DFT results

We ran transition-state theory on r2SCAN+rVV10 on tetrakis(dimethylamido)hafnium adsorbed on a full inhibitor layer of butanoic acid (bound by nPrCOOH + OH* → C4H7O2* + H2O; 5.0 per nm²) on a-HfO₂ (6.7 OH/nm²) (surface cell area 1.19 nm², p = 10 Pa) (remark: not checked against measurements; one patch of a glass that a learned potential made; with estimated vibrations) and found that its log10 of the equilibrium fractional coverage by the intact molecule at 250 °C, ignoring reactions is -9.4.
When tetrakis(dimethylamido)hafnium adsorbed on a full inhibitor layer of acetone (bound by acetone → C3H5O* + ½ H2; 4.7 per nm²) on pristine W(110) (surface cell area 1.48 nm², p = 10 Pa) is calculated with transition-state theory on optB88-vdW//r2SCAN+rVV10 (remark: not checked against measurements; with estimated vibrations), the log10 of the equilibrium fractional coverage by the intact molecule at 250 °C, ignoring reactions is -6.9.
When bis(ethylcyclopentadienyl)ruthenium adsorbed on a full inhibitor layer of methanesulfonic acid (bound by MeSO3H → CH3SO3* + ½ H2; 5.6 per nm²), less one molecule per cell, on pristine (100) surface of TiN (surface cell area 1.78 nm², p = 10 Pa) is calculated with transition-state theory on optB88-vdW//r2SCAN+rVV10 (remark: not checked against measurements; with estimated vibrations), the log10 of the equilibrium fractional coverage by the intact molecule at 250 °C, ignoring reactions is -5.0.
When bis(ethylcyclopentadienyl)ruthenium adsorbed on a full inhibitor layer of butanethiol (bound by BuSH → C4H9S* + H*; 0.7 per nm²) on dried amorphous SiO2, with strained, exposed Si and 1.4 free OH per nm² (1.45 nm² cell, gas at 10 Pa) is calculated with transition-state theory on r2SCAN+rVV10 (remark: not checked against measurements; one patch of a glass that a learned potential made; the slab has a lower form; with estimated vibrations), the log10 of the equilibrium fractional coverage by the intact molecule at 250 °C, ignoring reactions is -5.7.
We ran transition-state theory on rev-vdW-DF2//r2SCAN+rVV10 on HfCl4 adsorbed on a full inhibitor layer of 1,3-diisopropylimidazol-2-ylidene (bound by IiPr → C9H15N2* + ½ H2; 1.9 per nm²), less one molecule per cell, on bare Ru(0001) (1.57 nm² cell, gas at 10 Pa) (remark: not checked against measurements; with estimated vibrations) and found that its log10 of the equilibrium fractional coverage by the intact molecule at 250 °C, ignoring reactions is 0.0.
When tricarbonyl(2,3-dimethylbutadiene)ruthenium adsorbed on Si(100)(2×1) saturated with one NH₂/H pair per dimer (all NH₂ on one side of the row) (surface cell area 1.18 nm², p = 10 Pa) is calculated with transition-state theory on r2SCAN+rVV10 (remark: not checked against measurements), the log10 of the equilibrium fractional coverage by the intact molecule at 250 °C, ignoring reactions is -8.8.
When bis(1-dimethylamino-2-propoxo)copper adsorbed on pristine Cu(111) (surface cell area 1.48 nm², p = 10 Pa) is calculated with transition-state theory on optB88-vdW//r2SCAN+rVV10 (remark: not checked against measurements; a lower, reacted state exists), the log10 of the equilibrium fractional coverage by the intact molecule at 250 °C, ignoring reactions is 0.0.
We ran transition-state theory on rev-vdW-DF2//r2SCAN+rVV10 on bis(ethylcyclopentadienyl)ruthenium adsorbed on a full inhibitor layer of aniline (bound by aniline → C6H6N* + H*; 2.7 per nm²) on Al₂O₃ (amorphous, bare surface) (surface cell area 1.11 nm², p = 10 Pa) (remark: not checked against measurements; one patch of a glass that a learned potential made; with estimated vibrations) and found that its log10 of the equilibrium fractional coverage by the intact molecule at 250 °C, ignoring reactions is -3.8.